Calculated properties

Q: What does transition-state theory on optB88-vdW//r²SCAN+rVV10 give for the reaction [C6H13S]* + MoO2Cl2 → Cl* + [C6H13S]MoO2Cl at a full inhibitor layer of hexanethiol (bound by HexSH → C6H13S* + ½ H2; 5.6 per nm²) on clean (100) surface of TiN (supercell area 1.78 nm², p$_{gas}$ = 10 Pa) (remark: not checked against measurements; from a constrained structure, not a true saddle; its electronic state is in doubt; the top may be a constrained point on the way into the layer; with estimated vibrations)?
A: The activation energy for reaction out of the adsorbed state from the Arrhenius equation at 400 °C is 2.03 eV and the log10(k/s⁻¹) from the adsorbed state at 400 °C is -3.2.

Task: estimate the r²SCAN+rVV10 result for the reaction SiH3CH3(g) → SiH2CH3* + H* (dissociative adsorption; SiH2CH3 goes to the Ge atom and H to the Si atom) at two neighbouring rebonded atoms at a step's foot (bare Si and bare Ge) on otherwise H-passivated Si(001)-2×1 surface with rebonded SB steps (in-plane supercell area 4.73 nm²).
Answer: zero-point vibrational energy (ZPVE) correction to the barrier height, measured from the adsorbed state -0.04 eV, zero-point vibrational energy (ZPVE) correction to the TS energy, relative to the separated reactants -0.02 eV, zero-point energy correction to the adsorption energy before reaction 0.02 eV and ZPE contribution to the overall reaction energy, from the separated reactants to the product 0.04 eV

Q: What does ωB97M-V//r²SCAN+rVV10 give for the etch step *Hf + *OH + HF(g) → *Hf-F + H2O(g) (HF turning OH into H2O) on amorphous HfO$_{2}$ surface with an OH density of 6.7 nm⁻² (1.19 nm² slab cell) (remark: not checked against measurements; one patch of a glass that a learned potential made)?
A: The E$_{ads}$ of the reactant prior to reaction (more negative = stronger binding) is -0.81 eV and the reaction energy from the separated reactants to the separated products, at the best site found is -0.73 eV.

Q: What does HISS give for interstitial H near the interface of amorphous HfO2 on amorphous In2O3 (0.9 Å into the amorphous HfO2 from interface 2, bonded to 1 O at charge +1, bonded to 2 In at charge -1) (remark: one site in one model; shallow levels aren't counted)?
A: The stable charge q between the valence and conduction band edges of a-In$_{2}$O$_{3}$ is 1 e.